We ran HSE06+D3 on ScClF2 in P4/mmm and found that its formation energy is -3.6 eV per atom.
When CaSi4O9 in C2/m is calculated with DFT-r2SCAN, the formation energy is -3.0 eV per atom.
We ran DFT-HSE06 on cubic SrVO3 in Pm-3m and found that its formation energy is -2.9 eV per atom.
When V6Rh27Cd17Zn12Ge in Fmm2 is calculated with DFT-r2SCAN, the formation energy is -0.4 eV per atom.
When Li15Mg3N7 in P3m1 is calculated with DFT-r2SCAN, the formation energy is -0.6 eV per atom.
When La3HfN4 in P2/c is calculated with DFT-r2SCAN, the formation energy is -1.6 eV per atom.
We ran DFT-r2SCAN on Nd11Ni4In9 in Cmmm and found that its formation energy is -0.6 eV per atom.
When Li8MgNi in R-3m is calculated with DFT-r2SCAN, the formation energy is 0.0 eV per atom.